Computed values

SrAg5 in P6/mmm, No. 191 was studied in r²SCAN, where its frequency of the most intense Raman mode equals 86 cm-1.

CaZr(SO4)3 in R3c was studied in r²SCAN, where its frequency of the most intense Raman mode equals 1246 cm-1, its percentage share of the strongest Raman line in the spectrum's area equals 15, its Raman scattering efficiency S of the strongest mode equals 43 ×10⁻⁹ per cm per sr, its sum of the scattering efficiencies of all Raman lines equals 280 ×10⁻⁹ per cm per sr and its directionally averaged high-frequency permittivity equals 2.48.